Computed values

The reaction Y(MeCp)3 → C18H20Y* + H* (by C-H scission; Y(MeCp)3 = tris(methylcyclopentadienyl)yttrium) at a full inhibitor layer of (dimethylamino)trimethylsilane (bound by SiMe3(NMe2) → SiC5H14N* + ½ H2; 2.0 per nm²), less one molecule per cell, on clean tungsten (110) surface (1.48 nm² surface unit cell, gas-phase pressure of 10 Pa) was studied in transition-state theory on rev-vdW-DF2//r²SCAN+rVV10 (remark: not checked against measurements; assumes that the H is carried off; with estimated vibrations), where its log10 of net reaction events per site per second at 150 °C, disregarding competing reactions equals -0.1, its log10 of net reaction events per site per second at 250 °C, disregarding competing reactions equals 2.4 and its log10 of net reaction events per site per second at 350 °C, disregarding competing reactions equals 3.8.
The reaction [C8H18O3P]* + Mo(CO)6 → [C8H18O3P]Mo(CO)5* + CO at a full inhibitor layer of octylphosphonic acid (bound by OctPO3H2 + OH* → PC8H18O3* + H2O; 4.1 per nm²), less one molecule per cell, on amorphous SiO2 with 4.1 OH per nm² (1.45 nm² cell, gas at 10 Pa) was studied in transition-state theory on rev-vdW-DF2//r²SCAN+rVV10 (remark: not checked against measurements; an unconfirmed saddle; one patch of a glass that a learned potential made; the reference layer relaxed to a lower form; the separated products may be too high; the slab has a lower form; with estimated vibrations), where its log10 of net reaction events per site per second at 150 °C, disregarding competing reactions equals -20.2, its log10 of net reaction events per site per second at 250 °C, disregarding competing reactions equals -16.4 and its log10 of net reaction events per site per second at 350 °C, disregarding competing reactions equals -13.8.
Within transition-state theory on r²SCAN+rVV10, the reaction [C4H3S]* + Mo(CO)6 → [C4H3S]Mo(CO)5* + CO at a full inhibitor layer of thiophene (bound by thiophene → C4H3S* + ½ H2; 3.9 per nm²) on bare TiN(100) (1.78 nm² cell, gas at 10 Pa) (remark: not checked against measurements; its electronic state is in doubt; other bonds change too; with estimated vibrations) is found to have a log10 of net reaction events per site per second at 150 °C, disregarding competing reactions of -9.3, a log10 of net reaction events per site per second at 250 °C, disregarding competing reactions of -7.9 and a log10 of net reaction events per site per second at 350 °C, disregarding competing reactions of -6.9.
The reaction O-H* + Hf(NMe2)4 → O-Hf(NMe2)3* + HNMe2 (Hf(NMe2)4 = tetrakis(dimethylamido)hafnium) at a full inhibitor layer of butanoic acid (bound by nPrCOOH + OH* → C4H7O2* + H2O; 5.0 per nm²) on amorphous HfO2 with 6.7 OH/nm² (1.19 nm² surface unit cell, gas-phase pressure of 10 Pa) was studied in transition-state theory on rev-vdW-DF2//r²SCAN+rVV10 (remark: not checked against measurements; from a constrained structure, not a true saddle; one patch of a glass that a learned potential made; the final products' energy is unknown; with estimated vibrations), where its log10 of net reaction events per site per second at 150 °C, disregarding competing reactions equals -73.5, its log10 of net reaction events per site per second at 250 °C, disregarding competing reactions equals -60.5 and its log10 of net reaction events per site per second at 350 °C, disregarding competing reactions equals -51.6.
Within transition-state theory on rev-vdW-DF2//r²SCAN+rVV10, the reaction Ta(NtBu)(NMe2)3 → Ta(NtBu)(NMe2)2* + NMe2* (Ta(NtBu)(NMe2)3 = (tert-butylimido)tris(dimethylamido)tantalum) at a full inhibitor layer of butanethiol (bound by BuSH → C4H9S* + ½ H2; 5.9 per nm²) on clean molybdenum (110) surface (1.54 nm² surface unit cell, gas-phase pressure of 10 Pa) (remark: not checked against measurements; from a constrained structure, not a true saddle; the final products' energy is unknown; with estimated vibrations) is found to have a log10 of net reaction events per site per second at 150 °C, disregarding competing reactions of -99.2, a log10 of net reaction events per site per second at 250 °C, disregarding competing reactions of -81.4 and a log10 of net reaction events per site per second at 350 °C, disregarding competing reactions of -69.3.
The reaction Ru(EtCp)2 → C14H17Ru* + H* (by C-H scission; Ru(EtCp)2 = bis(ethylcyclopentadienyl)ruthenium) at a full inhibitor layer of 1,3-diisopropylimidazol-2-ylidene (bound by IiPr → IiPr*; 1.3 per nm²) on clean copper (111) surface (1.48 nm² surface unit cell, gas-phase pressure of 10 Pa) was studied in transition-state theory on rev-vdW-DF2//r²SCAN+rVV10 (remark: not checked against measurements; assumes that the H is carried off; with estimated vibrations), where its log10 of net reaction events per site per second at 150 °C, disregarding competing reactions equals -19.2, its log10 of net reaction events per site per second at 250 °C, disregarding competing reactions equals -15.7 and its log10 of net reaction events per site per second at 350 °C, disregarding competing reactions equals -13.2.
Within transition-state theory on rev-vdW-DF2//r²SCAN+rVV10, the reaction HfCp(NMe2)3 → Hf(C5H5)(NMe2)2* + NMe2* (HfCp(NMe2)3 = (cyclopentadienyl)tris(dimethylamido)hafnium) on Ru(0001), with a quarter layer of O in hcp hollows (2×2) (1.01 nm² cell, gas at 10 Pa) (remark: this method missed its lab check on sticking probabilities; crowded by its periodic images; the adsorbed molecule has a nearly broken bond; the product can fall back, so it assumes a further step that takes 1 s) is found to have a log10 of net reaction events per site per second at 150 °C, disregarding competing reactions of 4.1, a log10 of net reaction events per site per second at 250 °C, disregarding competing reactions of 3.1, a log10 of net reaction events per site per second at 350 °C, disregarding competing reactions of -0.3 and a log10 of net reaction events per site per second at 450 °C, disregarding competing reactions of -2.8.
The reaction O-H* + Hf(NMe2)4 → O-Hf(NMe2)3* + HNMe2 (Hf(NMe2)4 = tetrakis(dimethylamido)hafnium) on Si0.5Ge0.5(100) with OH on each dimer's Si and H on its Ge, on alternate sides of the row (1.22 nm² surface unit cell, gas-phase pressure of 10 Pa) was studied in transition-state theory on optB88-vdW//r²SCAN+rVV10 (remark: r2SCAN+rVV10 missed its lab check on sticking probabilities; an upper limit; no saddle was found; one random arrangement of the alloy), where its log10 of net reaction events per site per second at 150 °C, disregarding competing reactions equals 4.1, its log10 of net reaction events per site per second at 250 °C, disregarding competing reactions equals 4.1, its log10 of net reaction events per site per second at 350 °C, disregarding competing reactions equals 4.0 and its log10 of net reaction events per site per second at 450 °C, disregarding competing reactions equals 4.0.
Within transition-state theory on HSE06-D3(BJ)//r²SCAN+rVV10, the reaction O-H* + Ru(EtCp)(dmpd) → O-Ru(dmpd)* + EtCpH (Ru(EtCp)(dmpd) = (2,4-dimethylpentadienyl)(ethylcyclopentadienyl)ruthenium) on β-Si3N4(0001) surface terminated with 6.0 OH nm⁻² and 6.0 NH nm⁻² (1.50 nm² surface unit cell, gas-phase pressure of 10 Pa) (remark: r2SCAN+rVV10 missed its lab check on sticking probabilities; the slab has a lower form) is found to have a log10 of net reaction events per site per second at 150 °C, disregarding competing reactions of -13.0, a log10 of net reaction events per site per second at 250 °C, disregarding competing reactions of -10.2, a log10 of net reaction events per site per second at 350 °C, disregarding competing reactions of -8.7 and a log10 of net reaction events per site per second at 450 °C, disregarding competing reactions of -7.6.